{"compound": "strontium cerium oxide Sr2CeO4", "space_group": "Pbam, orthorhombic", "system": "(010) facet, 5.1-Å-thick slab", "method": "DFT-HSE06", "ionization energy [eV]": 5.01}
{"compound": "α-MoB2", "space_group": "P6/mmm, hexagonal", "system": "Cr_Mo defect, 1 in every 8 substituted", "method": "DFT-r2SCAN", "D(E) averaged from about 0.4 eV below to about 0.4 eV above EF [states/eV per atom]": 0.477, "spin polarisation in the vicinity of the Fermi level [%]": 11.27, "largest on-site spin moment [μB]": 2.762}
{"compound": "strontium aluminum telluride SrAl2Te4", "space_group": "I422, tetragonal", "system": "(100) facet, 12.3-Å-thick slab", "method": "DFT-r2SCAN", "surface energy per unit area [J m-2]": 0.19}
{"compound": "Ag8In2Sn", "space_group": "C2/m", "system": "(100) surface, 14.3 Å film", "method": "DFT-r2SCAN", "remark": "doubtful", "D(E) averaged from about 0.2 eV below to about 0.2 eV above EF [states/eV per atom]": 0.333}
{"compound": "Sn6SiO8", "space_group": "F-43m, cubic", "system": "Bi_Sn defect, dopant: Bi, 16.7%", "method": "DD-r2SCANH", "calculated energy of the lowest unoccupied state relative to the highest occupied state [eV]": 1.031, "total magnetic moment per cell [μB]": 0.999, "largest on-site spin moment [μB]": 0.368}
{"compound": "D022 WNi3", "system": "(100) facet, 3.5-Å-thick slab", "method": "DFT-PBEsol", "calculated bandgap [eV]": 0.00}
{"compound": "Ca3BSbO3", "space_group": "P63/mmc, hexagonal", "method": "M06-SX", "calculated widest band gap in the vicinity of the Fermi level [eV]": 2.871, "calculated energy of the lowest unoccupied state relative to the highest occupied state [eV]": 2.871}
{"compound": "gadolinium copper germanide GdCuGe", "space_group": "P63/mmc, hexagonal", "system": "(11-20) facet, 8.4-Å-thick slab", "method": "DFT-r2SCAN", "work function Φ [eV]": 3.81}
{"compound": "Ti-Rh compound TiRh3", "space_group": "P63/mmc, hexagonal", "system": "(10-11) facet, 9.5-Å-thick slab", "method": "DFT-r2SCAN", "average nearest-neighbor distance ⟨dNN⟩ [Å]": 2.597, "film thickness (nucleus to nucleus) [Å]": 8.836, "minimum nearest-neighbour distance [Å]": 2.574}
{"compound": "Ga6P5Sb", "space_group": "Cm", "method": "DFT-PBEsol", "remark": "without LO-TO splitting", "highest Γ-point phonon frequency [cm⁻¹]": 438}
{"compound": "Tb-Ni-Al compound TbNiAl2", "space_group": "Cmcm, orthorhombic", "system": "(001) facet, 3.4-Å-thick slab", "method": "DFT-HSE06", "magnetic moment [μB per atom]": 1.66}
{"compound": "titanium tin carbide Ti3SnC", "space_group": "Cmcm, orthorhombic", "system": "V_C^{×} defect, 30-atom host supercell", "method": "DFT-PBEsol", "D(E) averaged from about 0.4 eV below to about 0.4 eV above EF [states/eV per atom]": 0.793}
{"compound": "Gd2SiO5", "space_group": "P21/c", "method": "B1WC", "calculated widest band gap in the vicinity of the Fermi level [eV]": 6.074, "calculated energy of the lowest unoccupied state relative to the highest occupied state [eV]": 6.074, "largest on-site spin moment [μB]": 6.835, "measured": "band gap 5.95 eV (monoclinic, single crystal)"}
{"compound": "Ti4GeN2O", "space_group": "Amm2, orthorhombic", "method": "DFT-HSE06", "D(E) averaged from about 0.4 eV below to about 0.4 eV above EF [states/eV per atom]": 0.376}
{"compound": "InAlNSb", "space_group": "P3m1, trigonal", "method": "PET-OMAD-S (machine-learned potential)", "remark": "without LO-TO splitting", "highest Γ-point phonon frequency [cm⁻¹]": 657}
{"compound": "calcium cadmium oxide Ca2CdO3", "space_group": "P-3m1, trigonal", "system": "(10-10) facet, 8.8-Å-thick slab", "method": "DFT-r2SCAN", "CBM depth below vacuum [eV]": 2.37}
{"compound": "ordered Hf0.5Zr0.5Si", "space_group": "P4/mmm, tetragonal", "system": "(110) facet, 13.3-Å-thick slab", "method": "DFT-r2SCAN", "surface energy per unit area [J m-2]": 1.11}
{"compound": "La-Ru-Ni-Ga compound LaRuNiGa2", "space_group": "P4/nmm, tetragonal", "method": "r2SCAN+rVV10", "atomic volume [Å3/atom]": 17.9}
{"compound": "MgO8Cl2", "space_group": "P21/c, monoclinic", "system": "I_Cl defect, 1 in every 8 substituted", "method": "TASK", "calculated widest band gap in the vicinity of the Fermi level [eV]": 4.157, "calculated energy of the lowest unoccupied state relative to the highest occupied state [eV]": 4.157}
{"compound": "HfZrMoZn", "space_group": "P4mm", "system": "neutral Zr-on-Zn antisite, 32-atom cell, from the pure elements", "method": "r2SCAN+SOC", "remark": "doubtful: it includes the strain energy of another functional's geometry", "E_f [eV]": 1.40}
{"compound": "TaPO5", "space_group": "P4/nmm", "system": "neutral Ta vacancy, 28-atom cell", "method": "DFT-r2SCAN", "mean outward NN displacement Δr around the defect [Å]": -0.023, "largest atomic shift in the host crystal [Å]": 0.205}
{"compound": "FrCuO", "space_group": "Cmcm", "method": "DFT-HSE06", "calculated widest band gap in the vicinity of the Fermi level [eV]": 2.071, "calculated energy of the lowest unoccupied state relative to the highest occupied state [eV]": 2.071}
{"compound": "Ni-Au-Bi compound NiAuBi3", "space_group": "P21/m, monoclinic", "method": "DFT-HSE06", "atomic volume [Å3/atom]": 24.7}
{"compound": "Ba3SSe2", "space_group": "P-3m1", "method": "DFT-HSE06", "calculated widest band gap in the vicinity of the Fermi level [eV]": 2.914, "calculated energy of the lowest unoccupied state relative to the highest occupied state [eV]": 2.914}